{"formula": "cubic perovskite BaMoO₃", "sg": "Pm-3m, no. 221", "case": "K-on-Ba substitution, dopant: K, 12.5%", "xc": "optB88-vdW", "remark": "doubtful", "electronic density of states near the Fermi level (within about 0.4 eV) [states/eV per atom]": 0.370}
{"formula": "GeSi₄C₄Sn", "sg": "Cm, no. 8", "case": "neutral C-on-Si antisite defect (4-fold site), supercell of 30 atoms", "xc": "r2SCAN meta-GGA", "remark": "doubtful: the cells may differ in a second way, such as a distortion that only some of them made, so their differences needn't come from the stated change", "electronic density of states near the Fermi level (within about 0.4 eV) [states/eV per atom]": 0.089}
{"formula": "MoAl₅", "sg": "R-3c, no. 167", "xc": "HSE06 hybrid DFT", "electronic density of states near the Fermi level (within about 0.4 eV) [states/eV per atom]": 0.213}
{"formula": "LaCu₁₀In", "sg": "Pmmm, no. 47", "case": "neutral Cu-site vacancy (site 3 of 5), supercell of 24 atoms", "xc": "SCAN+rVV10", "electronic density of states near the Fermi level (within about 0.4 eV) [states/eV per atom]": 0.387}